{"formula": "Sc4AsTe3", "sg": "I4/mmm", "case": "(100) surface plane, 5.7 Å film", "xc": "DFT-HSE06", "work function [eV]": 3.4}
{"formula": "Au3Ag7", "sg": "C2/m", "xc": "DFT (LDA)", "remark": "doubtful: it includes the strain energy of another functional's geometry", "E_form [eV/atom]": 0.0}
{"formula": "YPb3", "sg": "Pm-3m", "case": "Ca at the Y position, 12.5% Ca", "xc": "DFT-PBEsol", "remark": "doubtful", "DOS near EF (about ±0.4 eV) [states/eV per atom]": 0.539}
{"formula": "MgCdZnSe3", "sg": "P3m1", "case": "(11-20) surface plane, 8.3 Å film", "xc": "HISS", "computed Eg (direct) [eV]": 3.220}